Computed values

Within DFT (r2SCAN), an O atom (neighbours Ga at 1.93 Å (which has 4 O), Zn at 2.04 Å (4 O), In at 2.07 Å (5 O), In at 2.45 Å (3 O); 3.47 Å from the defect) at an O vacancy holding one H (charge -1; as H on metal; the missing O was bonded to 1 Ga and 2 Zn; nearest metals Ga at 1.8 Å, Zn at 2.1 Å, In at 2.5 Å, Zn at 3.0 Å and Zn at 3.4 Å) in amorphous InGaZnO4 (remark: not checked against measurements; a learned potential made the glass; metals trap two of the electrons, and in HSE06 such forms are almost never as stable as charge +1; includes a lasting rearrangement of the glass; without the cell's charged background, about 0.2 eV higher per unit of positive charge; with the core hole its sign may differ) is found to have an initial-state ΔBE(O 1s) vs. the O mean in the defect-free film of 1.02 eV and an initial-state oxygen 1s core-electron binding energy minus that of the same atom without the defect of 1.00 eV.